Pt4Pd3V2 (space group C2/m)
functional: r2SCAN meta-GGA
magnitude of the V spin magnetic moment with spin-orbit coupling: 1.33 μ_B

Sr6PtC2N7 (space group P21212)
functional: r2SCAN meta-GGA
rigidity modulus: 27.1 GPa
E: 71.2 GPa
Poisson ratio: 0.31
calculated density: 4.98 g/cm3
bulk modulus of elasticity: 63.4 GPa
Ranganathan–Ostoja-Starzewski anisotropy index: 0.31

Th2PON (space group P3m1)
functional: r2SCAN meta-GGA
computed energy band gap: 1.58 eV

C12H10CdN2O8 (space group P2/c)
functional: r²SCAN+rVV10
elastic stiffness C11: 58.0 GPa
elastic stiffness C12: 29.9 GPa
elastic stiffness C13: 15.1 GPa
elastic stiffness C22: 28.9 GPa
elastic stiffness C23: 14.0 GPa
elastic stiffness C33: 36.9 GPa

IrMgY2O6 (space group R3)
functional: r²SCAN shifted to the HSE06 gap
computed onset energy in excess of the band gap Eg: 0.02 eV
direct optical absorption onset E_onset at 10 μm⁻¹: 1.71 eV
coefficient of direct absorption for 589 nm light: 18 per μm
ideal PCE at 0.5 μm absorber thickness (direct transitions only): 25.0 %

Al9Ni3Zr2 (space group C2/c)
functional: r2SCAN meta-GGA
average volume per atom: 14.9 Å3/atom

Tl4PbSe3 (space group P4/ncc)
functional: r²SCAN+rVV10
NN Pb–Se separation: 2.84 angstrom
NN Tl–Se separation: 3.01 angstrom

CuTlI2Br6 (space group P-1)
functional: r²SCAN+rVV10
E_f: -0.30 eV per atom

Gd6SeO12 (space group R-3)
functional: r2SCAN meta-GGA
electron eff. mass (ab plane): 0.94 m₀
effective electron mass in the c direction: 1.5 m₀

BaPrAlSe4 (space group P21/m)
functional: r²SCAN+rVV10
energy offset between the first and second valence bands: 0.22 eV

LaZrTe3 (space group C2/m)
functional: r²SCAN+rVV10
rigidity modulus: 29.0 GPa
E: 72.5 GPa
Poisson ratio: 0.25
calculated density: 6.54 g/cm3
bulk modulus of elasticity: 48.2 GPa
Ranganathan–Ostoja-Starzewski anisotropy index: 0.25

ZnCu8Y3 (space group R3m)
functional: r2SCAN meta-GGA
Y 4d orbital occupancy per atom: 2.5
occupied Y 4d band center relative to the Fermi level: -2.45 eV
Cu 3d orbital occupancy per atom: 9.7
occupied Cu 3d band center relative to the Fermi level: -3.24 eV
Zn 3d orbital occupancy per atom: 10
occupied Zn 3d band center relative to the Fermi level: -7.40 eV

AlEuTeO6 (space group P312)
functional: r2SCAN meta-GGA
mean atoms-in-molecules (AIM) charge on Eu: 2.24 e
mean atoms-in-molecules (AIM) charge on Al: 2.59 e
mean atoms-in-molecules (AIM) charge on Te: 3.46 e
mean atoms-in-molecules (AIM) charge on O: -1.38 e

GaCu2SmSr2O7 (space group Ima2)
functional: r2SCAN meta-GGA
elastic stiffness C44: 67.5 GPa
elastic stiffness C55: 51.7 GPa
elastic stiffness C66: 56.1 GPa

Al2La3O7 (space group I4/mmm)
functional: r2SCAN meta-GGA
bulk elastic modulus: 189 GPa

ZrGaLiCl6 (space group P-31c)
functional: r²SCAN+rVV10 shifted to the HSE06 gap
ordinary-ray index of refraction at a wavelength of 589 nm: 2.05
refractive index at 589 nm for light polarized along c: 2.09

Rb3P6N11 (space group P4132)
functional: r2SCAN meta-GGA
computed energy band gap: 4.50 eV

Sn2Zn3Y3 (space group Cmcm)
functional: r2SCAN meta-GGA
magnitude of the Y spin magnetic moment with spin-orbit coupling: 0.19 μ_B
net spin magnetisation including spin-orbit coupling: 1.52 μB per formula unit

TmNaRb2Cl6 (space group Fm-3m)
functional: r²SCAN+rVV10
bulk elastic modulus: 26 GPa

USr2Na3O6 (space group C2/m)
functional: r²SCAN+U
energy above the hull (EAH): 0.0 meV atom⁻¹
calculated density: 5.23 g/cm3

Rh6CaGe4 (space group P-6m2)
functional: r2SCAN meta-GGA
R at λ = 450 nm: 50 %
R at λ = 550 nm: 52 %
R at λ = 633 nm: 55 %
R at λ = 650 nm: 55 %

BaCr(PO4)2 (space group C2/m)
functional: r²SCAN+U
bulk elastic modulus: 74 GPa

Ca8Y (space group I4/mmm)
functional: r2SCAN meta-GGA
Ca–Ca nearest-neighbor distance: 3.82 angstrom
NN Ca–Y separation: 3.85 angstrom

Au4Mg2LaCa (space group P4/mmm)
functional: r2SCAN meta-GGA
R at λ = 450 nm: 51 %
R at λ = 550 nm: 59 %
R at λ = 633 nm: 72 %
R at λ = 650 nm: 74 %

PuSr2LiSe4 (space group P2/m)
functional: r²SCAN+rVV10
magnitude of the Pu spin magnetic moment with spin-orbit coupling: 4.63 μ_B

Na2MgHfS4 (space group P2/m)
functional: r2SCAN meta-GGA
b-axis electron effective mass: 0.26 m₀
me* along [101]: 0.94 m₀
electron effective mass along a direction 4° from [10−1]: 20 m₀

MgY4S7 (space group Cm)
functional: r²SCAN shifted to the HSE06 gap
computed onset energy in excess of the band gap Eg: 0.99 eV
direct optical absorption onset E_onset at 10 μm⁻¹: 3.67 eV
coefficient of direct absorption for 589 nm light: 0.00 per μm
ideal PCE at 0.5 μm absorber thickness (direct transitions only): 6.7 %

Hf3Ni4Si2 (space group P-62m)
functional: r2SCAN meta-GGA
Drude plasma energy ħΩ_p: 3.40 eV
RMS Fermi velocity: 2.74 ×10⁵ m/s
ρλ: 12.7 ×10⁻¹⁶ Ω m²
minimum plasma energy ħω_p: 2.29 eV
max. plasma freq.: 4.93 eV
ρ × λ (best axis): 6.01 ×10⁻¹⁶ Ω m²

AlAuTe2 (space group I-42m)
functional: r²SCAN+rVV10 shifted to the HSE06 gap
refractive index extrapolated to infinite wavelength: 2.87
optical permittivity ε_opt: 8.22
RI at 589 nm: 3.25
long-wavelength refractive-index anisotropy: 0.153
589 nm birefringence: 0.156
direct optical absorption onset E_onset at 1 μm⁻¹: 2.49 eV

TbNb6Sn6 (space group P6/mmm)
functional: r2SCAN meta-GGA
ρλ along the worst axis: 65.1 ×10⁻¹⁶ Ω m²

ZnRhCa4 (space group C2/c)
functional: r2SCAN meta-GGA
ε1 at 633 nm: -8.6
optical dielectric constant (imaginary part, 633 nm): 9.8

BiAg3F6 (space group P21/c)
functional: r2SCAN meta-GGA
conduction-band effective mass: 2.20 m₀